{"formula": "BaSrZr2O6", "sg": "P4/mmm", "case": "uniaxially strained by +2.4% along [001], zero transverse strain", "xc": "rigid-ion Morse (force field)", "energy relative to the unstrained cell [meV/atom]": 9.161, "uniaxial stress, positive in tension [GPa]": 7.963}
{"formula": "LaSO", "sg": "Cmce", "case": "-2.25% biaxial strain in the (001) plane, other dimensions held", "xc": "DFT (PBEsol)", "energy relative to the unstrained cell [meV/atom]": 13.90, "mean in-plane stress, positive in tension [GPa]": -5.474}
{"formula": "Sr4ScNbO8", "sg": "C2/m", "case": "+0.5% [010] uniaxial strain", "xc": "PET-OMAD-S (machine-learned potential)", "energy relative to the unstrained cell [meV/atom]": 0.243, "uniaxial stress, positive in tension [GPa]": 1.103}
{"formula": "hexagonal ZnS", "case": "-3.6% (11-20) biaxial strain", "xc": "revPBE", "energy relative to the unstrained cell [meV/atom]": 21.70}
{"formula": "BaNi2PAs", "sg": "P4mm", "case": "uniaxially strained by +1.6% along [110], zero transverse strain", "xc": "MACE-MPA-0 (machine-learned potential)", "energy relative to the unstrained cell [meV/atom]": 1.810, "uniaxial stress, positive in tension [GPa]": 1.846}
{"formula": "AuSi2N3", "sg": "Cmc21", "case": "+1.2% biaxial strain in the (100) plane", "xc": "PET-OMat-S+D3(BJ) (machine-learned potential)", "energy relative to the unstrained cell [meV/atom]": 3.615, "mean in-plane stress, positive in tension [GPa]": 4.191}
{"formula": "La2Ti2O7", "sg": "Cmc21", "case": "under +3% shear between [001] and [100]", "xc": "DFT (PBE)", "energy relative to the unstrained cell [meV/atom]": 3.706, "shear stress [GPa]": 3.062}
{"formula": "Ta2MoVC4", "sg": "C2/m", "case": "+2% (001) biaxial strain", "xc": "MACE-MPA-0 (machine-learned potential)", "energy relative to the unstrained cell [meV/atom]": 16.66, "mean in-plane stress, positive in tension [GPa]": 12.28}
{"formula": "InGa3Se3S", "sg": "P3m1", "case": "-0.8% (0001) biaxial strain", "xc": "SevenNet-l3i5+D3(BJ) (machine-learned potential)", "energy relative to the unstrained cell [meV/atom]": 1.038, "mean in-plane stress, positive in tension [GPa]": -0.840}
{"formula": "TiBiFe2O6", "sg": "R3", "case": "-2% (0001) biaxial strain", "xc": "MACE-MPA-0 (machine-learned potential)", "energy relative to the unstrained cell [meV/atom]": 5.628, "mean in-plane stress, positive in tension [GPa]": -3.611}
{"formula": "AgCu4NiSn2", "sg": "Amm2", "case": "-0.5% (100) biaxial strain", "xc": "DFT (PBEsol)", "remark": "doubtful", "energy relative to the unstrained cell [meV/atom]": 0.377}
{"formula": "Zn2SeTe", "sg": "P3m1", "case": "+2% biaxial (10-10) strain at constant perpendicular cell length", "xc": "PET-OMAD-S (machine-learned potential)", "energy relative to the unstrained cell [meV/atom]": 7.790, "mean in-plane stress, positive in tension [GPa]": 2.357}
{"formula": "HfZrSe4", "case": "two-dimensional (2D) nanosheet, uniaxial strain of +3% parallel to the shortest primitive vector", "xc": "DFT-LDA", "energy relative to the unstrained cell [meV/atom]": 7.183, "uniaxial stress, positive in tension [N/m]": 1.982}
{"formula": "FeRu", "sg": "P4/nmm", "case": "+3% biaxial (001) strain at constant perpendicular cell length", "xc": "DFT (PBEsol)", "remark": "doubtful", "energy relative to the unstrained cell [meV/atom]": 34.46}
{"formula": "Ruddlesden–Popper Sr3Ru2O7", "sg": "I4/mmm", "case": "+2% [100] uniaxial strain", "xc": "MACE-MPA-0 (machine-learned potential)", "energy relative to the unstrained cell [meV/atom]": 1.869, "uniaxial stress, positive in tension [GPa]": 2.213}
{"formula": "Ga5P2As3", "sg": "R3m", "case": "+0.75% [11-20] uniaxial strain", "xc": "GFN1-xTB (tight binding)", "energy relative to the unstrained cell [meV/atom]": 0.355, "uniaxial stress, positive in tension [GPa]": 0.647}
{"formula": "Li2VBiO6", "sg": "R3", "case": "+2% biaxial (0001) strain at constant perpendicular cell length", "xc": "PET-OMAD-S (machine-learned potential)", "energy relative to the unstrained cell [meV/atom]": 6.954, "mean in-plane stress, positive in tension [GPa]": 4.936}
{"formula": "Al2Cu", "sg": "P-3m1", "case": "+1% (0001) biaxial strain", "xc": "DFT (PBEsol)", "remark": "doubtful", "energy relative to the unstrained cell [meV/atom]": 1.588}
{"formula": "AlBN2", "sg": "R3m", "case": "+2% biaxial (0001) strain at constant perpendicular cell length", "xc": "DFT (r2SCAN)", "energy relative to the unstrained cell [meV/atom]": 11.64, "mean in-plane stress, positive in tension [GPa]": 11.46}
{"formula": "InGaPAs", "sg": "P3m1", "case": "uniaxially strained by -3% along [0001], zero transverse strain", "xc": "DFT (PBE)", "energy relative to the unstrained cell [meV/atom]": 9.814, "uniaxial stress, positive in tension [GPa]": -4.187}
{"formula": "Al4PAs3", "sg": "P-43m", "case": "-1% uniaxial strain along [001]", "xc": "GFN1-xTB (tight binding)", "energy relative to the unstrained cell [meV/atom]": 0.357, "uniaxial stress, positive in tension [GPa]": -0.519}
{"formula": "C", "case": "two-dimensional (2D) nanosheet, under an in-plane biaxial strain of +2.4%", "xc": "CHGNet 0.3.0 (machine-learned potential)", "energy relative to the unstrained cell [meV/atom]": 33.51, "mean in-plane stress, positive in tension [N/m]": 8.689}
{"formula": "SnSi2CGe2", "sg": "Imm2", "case": "+3.6% biaxial (100) strain at constant perpendicular cell length", "xc": "DFT (PBE)", "remark": "doubtful", "energy relative to the unstrained cell [meV/atom]": 32.16}
{"formula": "FeCoB2", "sg": "Pmn21", "case": "+1.5% [010] uniaxial strain", "xc": "CHGNet 0.3.0 (machine-learned potential)", "energy relative to the unstrained cell [meV/atom]": 0.774, "uniaxial stress, positive in tension [GPa]": 2.048}